First-principles data

Compound, Space group, System, Theory, Remark, Result
pristine platinum (111) substrate, -, "C atom (in C4H10AlO; bonded to 3 H and C; one of 2 alike) of the adsorbed product of the step AlMe2(OiPr) → AlMe(OiPr)* + Me*, coverage 0.94 × 10¹⁴ cm⁻²", PBEsol ΔSCF on r2SCAN+rVV10 geometries, not checked against measurements; the program warned about the relaxation's electronic state; the product may have lower forms, "core-level C 1s binding-energy shift (relative to C bonded to 3 H and C in gaseous AlMe2(OiPr), after adding the adsorbate-free surface's work function) -0.56 eV"
pristine ruthenium (0001) substrate, -, "C atom (bonded to H, 2 C and Co; C-C 1.46 Å, C-Co 2.11 Å) of intact adsorbed CoCp2, coverage 0.99 × 10¹⁴ cm⁻²", r2SCAN ΔSCF on r2SCAN+rVV10 geometries, not checked against measurements; may be in another magnetic state, "shift in C 1s core ionisation energy (binding energy plus adsorbate-free surface work function) relative to carbon attached to 4 H in CH4 gas -1.04 eV; initial-state C 1s binding energy shift (vs. C bound to 4 H in gaseous CH4, work function of the adsorbate-free surface added) 3.81 eV; final-state (FS) term of the C 1s CLS (ref. C bound to 4 H in CH4 gas, adsorbate-free surface WF added) -4.85 eV"
gaseous tert-butanol (tBuOH), -, "C atom (bonded to 3 H and C; one of 3 alike), isolated, in vacuum", CCSD(T) with a fixed core hole on r2SCAN+rVV10 geometries, -, shift in C 1s core ionisation energy relative to carbon attached to 4 H in CH4 gas -0.28 eV
pristine tantalum (110) substrate, -, "C atom (in C6H18N3Si; bonded to 3 H and N; 5.1 Å above the adsorbate-free surface's top heavy atom; one of 5 alike) of reacted SiH(NMe2)3 (split into C6H18N3Si (on Ta) and H (on Ta)), coverage 0.81 × 10¹⁴ cm⁻²", RPBE ΔSCF on r2SCAN+rVV10 geometries, "not checked against measurements; other products may be lower; the hole is probably overscreened in this small cell; a charge-transfer final state, so the main line may lie higher", ΔBE(C 1s) vs. C bonded to 3 H and N in SiH(NMe2)3(g) (adsorbate-free surface work function added) -0.13 eV
surface-hydroxylated m-HfO2(-111) (2.3 OH_t and 2.3 OH_br per nm²), -, "C atom (in C12H14Hf; bonded to 3 H and C; 1.1 Å above the adsorbate-free surface's top heavy atom) of the adsorbed product of the step O-H* + O-Hf(MeCp)2(OMe)* → (O)2Hf(MeCp)2* + MeOH (earlier: Hf(MeCp)2Me(OMe) binds at O-H and loses Me as CH4), coverage 0.76 × 10¹⁴ cm⁻²", HSE06 ΔSCF on r2SCAN+rVV10 geometries, not checked against measurements; the product may have lower forms, core-level C 1s binding-energy shift (relative to C bonded to 3 H and C in gaseous Hf(MeCp)2Me(OMe)) -0.18 eV
p(2×2) asymmetric-dimer phase of clean Si0.5Ge0.5(100), -, "C atom (bonded to 3 H and Si; one of 6 alike) of intact adsorbed SiMe3(NHSiMe3), coverage 0.82 × 10¹⁴ cm⁻²", HSE06 ΔSCF on r2SCAN+rVV10 geometries, not checked against measurements; one random arrangement of the alloy, core-level C 1s binding-energy shift (relative to C bonded to 3 H and Si in gaseous SiMe3(NHSiMe3)) 0.11 eV
4H-SiC, P63mc, "Ge on Si's site next to interstitial F, 4H polytype, charge -1, on the Si site with 4 C at 1.88 to 1.89 Å, atom: C with 3 Si at 1.83 to 1.93 Å, 1 Ge at 1.98 Å and 1 F at 2.27 Å, 2.0 Å from the defect", r2SCAN ΔSCF, such values missed their lab check, "ΔEB(C 1s) relative to the same site in the perfect lattice -0.57 eV; C 1s core-level shift with respect to the site-averaged pristine bulk value -0.59 eV; initial-state term of ΔEB(C 1s) (defective minus perfect crystal, same site) -0.44 eV; final-state term of the C 1s CLS (referenced to the equivalent site in the defect-free bulk) -0.13 eV"
α-cristobalite SiO2(101) with 4.9 single silanols per nm², -, "C atom (in a molecule with no bond to the surface; bonded to 3 H and N) of intact adsorbed MeNH2, coverage 0.61 per nm²", HSE06 ΔSCF on r2SCAN+rVV10 geometries, not checked against measurements, core-level C 1s binding-energy shift (relative to C bonded to 3 H and N in gaseous MeNH2) -0.04 eV
4H-SiC slab with SiO2-covered polar surfaces, -, C atom (bonded to 1 N at 1.47 Å and 3 Si at 1.87 to 1.90 Å; bonded to the added N; 0.7 Å into the 4H-SiC from the interface at the C face (000-1) of 4H-SiC) at a C dangling bond (backed by three Si) with added NH2 (charge 0; 0.6 Å into the amorphous SiO2 from the interface at the C face (000-1) of 4H-SiC) in a stack, HSE06 ΔSCF, atoms' shifts narrowly missed their lab check; one small model of the interface, ΔBE(C 1s) vs. the interior average of defect-free 4H-SiC 0.97 eV
amorphous Al2O3 bearing 7.2 OH groups per square nanometer, -, "C atom (bonded to 3 C and Hf; one of 2 alike) of intact adsorbed Hf(MeCp)2Me(OMe), coverage 0.45 × 10¹⁴ cm⁻²", PBEsol ΔSCF on r2SCAN+rVV10 geometries, "not checked against measurements; one small patch, and a learned potential made the glass; the surface is metastable, as it has a lower form; a bond of the surface opens", core-level C 1s binding-energy shift (relative to C bonded to 3 C and Hf in gaseous Hf(MeCp)2Me(OMe)) -0.46 eV
"bare, unpassivated (101) surface of the anatase polymorph of TiO2", -, "C atom (bonded to H and 2 C; one of 4 alike) of intact adsorbed benzotriazole, coverage 0.86 × 10¹⁴ cm⁻²", PBEsol ΔSCF on r2SCAN+rVV10 geometries, not checked against measurements, "core-level C 1s binding-energy shift (relative to C bonded to H and 2 C in gaseous benzotriazole, a mean over 4 such atoms) -0.23 eV"
β-Si3N4(0001) with 6.0 NH2 and 6.0 NH per nm², -, "C atom (in a molecule with no bond to the surface; bonded to 3 H and C; one of 4 alike) of intact adsorbed Si(OEt)4, coverage 0.67 per nm²", PBEsol ΔSCF on r2SCAN+rVV10 geometries, not checked against measurements, core-level C 1s binding-energy shift relative to C bonded to 3 H and C in gaseous Si(OEt)4 -0.72 eV
"NH2/H-terminated Si(100)-(2×1) (one of each per dimer, all NH2 on the same side of the dimer row)", -, "C atom (bonded to 3 H and N; one of 8 alike) of intact adsorbed Zr(NMe2)4, coverage 0.85 × 10¹⁴ cm⁻²", HSE06 ΔSCF on r2SCAN+rVV10 geometries, not checked against measurements, "C 1s chemical shift relative to C bonded to 3 H and N in gaseous tetrakis(dimethylamido)zirconium, averaged over 8 such atoms -1.21 eV"
pristine titanium (0001) substrate, -, "C atom (in C2H5O; bonded to 3 H and C) of reacted EtOH (split into C2H5O (on Ti) and H (on Ti)), coverage 0.84 × 10¹⁴ cm⁻²", PBEsol ΔSCF on r2SCAN+rVV10 geometries, not checked against measurements; other products may be lower, "core-level C 1s binding-energy shift (relative to C bonded to 3 H and C in gaseous EtOH, after adding the adsorbate-free surface's work function) -1.12 eV"
"AlN(10-10), with one NH2 on each top Al and one H on each top N", -, "C atom (in C3H10AlN2O; bonded to H, O and 2 C) of the adsorbed product of the step N-AlMe(OiPr)* + N2H4 → N-Al(OiPr)(NHNH2)* + CH4 (earlier: AlMe2(OiPr) monomer binds at N-H and loses Me as CH4), coverage 1.08 per nm²", HSE06 ΔSCF on r2SCAN+rVV10 geometries, not checked against measurements; the product may have lower forms, "C 1s CLS (zero at C attached to H, O and 2 C in gas-phase Me2AlOiPr) -0.99 eV"
pristine copper (111) substrate, -, "C atom (in C2H6In; bonded to 3 H and In; one of 2 alike) of the adsorbed product of the step InMe3 → InMe2* + Me*, coverage 1.14 × 10¹⁴ cm⁻²", RPBE ΔSCF on r2SCAN+rVV10 geometries, not checked against measurements; the product may have lower forms, "EB(C 1s) + Φ(adsorbate-free surface) − EB(C 1s, C bonded to 3 H and In in gas-phase InMe3) -1.57 eV"